Computed values

With DD-PBE0 on HSE06 geometries, we obtain for a V$_{\mathrm{Si}}$-V$_{\mathrm{Si}}$ pair in Si (charge -1, spin 1/2, about Cs symmetry, nucleus: Si with 4 Si at 2.36 to 2.37 Å, 3.9 Å from the atom with the most spin, mean of 2 alike) (remark: the ground state is unsure; may not be the lowest state of this charge; may be spin-contaminated; not the lowest state that a search found) an atomic spin population (Voronoi partitioning) of 0.024 electrons.